Calculated properties

ZnPm₃₁N₃₁S (Cm, #8) by HSEsol (remark: 4f levels left out) → calculated electronic band gap 0.90 eV